Computed values

r²SCAN on r²SCAN+rVV10 geometries predicts that an O atom (in C5MoO5; bonded to C) of the adsorbed product of the step Mo(CO)6 → Mo(CO)5* + CO on α-cristobalite SiO2(101) slab with single (Q3) silanols at a coverage of 4.9 nm⁻² (0.61 nm⁻² coverage) (remark: the product may have lower forms) has an atoms-in-molecules (AIM) charge on O in the ground state of -1.16 e, an O Bader charge (core-hole state, incl. hole charge) of -0.68 e and a core-hole-induced increase in the adsorbate's Bader electron count (overestimates CT) of 0.08.